Calculated properties

Crystal	Space group	Functional	Result
hexagonal GeSi	P-6m2	r2SCAN	distance to the next valence band 0.00 eV
V3NiP2	Pmc21	r2SCAN	mean Bader basin volume (V) 9.9 Å³; mean Bader basin volume (Ni) 11.1 Å³; mean Bader basin volume (P) 16.1 Å³
CuMg2AlSe4	I-42m	r2SCAN shifted to the HSE06 gap	refractive index at long wavelengths 2.26; electronic permittivity 5.11; refractive index at 589 nm 2.38; birefringence at long wavelengths 0.042; birefringence at 589 nm 0.056; onset of direct absorption at 1 per μm 2.85 eV
orthorhombic Rb2SrPbSb2	Ibam	r2SCAN+rVV10	computed least direct gap with spin-orbit coupling 0.45 eV
Hg3ZnS4	P-43m	r2SCAN+rVV10	elastic constant (C11) 79.1 GPa; elastic constant (C12) 59.9 GPa; elastic constant (C44) 24.5 GPa
triclinic La4Pd7Au	P-1	r2SCAN	mean Bader basin volume (La) 21.4 Å³; mean Bader basin volume (Pd) 21.9 Å³; mean Bader basin volume (Au) 21.8 Å³
orthorhombic ScZr4As5	Immm	r2SCAN	states at the Fermi level per eV per atom of its element (Sc 3d) 0.50; states at the Fermi level per eV per atom of its element (Zr 4d) 0.81; states at the Fermi level per eV per atom of its element (As 4s) 0.008; states at the Fermi level per eV per atom of its element (As 4p) 0.11
monoclinic V4CrFe	C2/m	r2SCAN	elastic constant (C11) 282 GPa; elastic constant (C12) 59.2 GPa; elastic constant (C13) 76.3 GPa; elastic constant (C22) 281 GPa; elastic constant (C23) 56.7 GPa; elastic constant (C33) 291 GPa
triclinic Sr2AgZnF8	P-1	HSE06	sizes of the largest moments within atomic spheres (Ag) 0.62 μB
orthorhombic Ag4InGa3	Imm2	r2SCAN	colour CIELAB (L*) 91; colour CIELAB (a*) -1; colour CIELAB (b*) 1; colour CIELAB (C*) 1
Na3Sc2PaTe6	C2/m	r2SCAN+rVV10	formation energy -1.3 eV per atom
hexagonal Ba3InCl3F6	P6_3/m	r2SCAN	gap slope with pressure 17.1 meV/GPa; computed gap slope with log volume -0.82 eV; computed least direct gap slope with log volume -0.82 eV; hydrostatic bulk modulus 47.8 GPa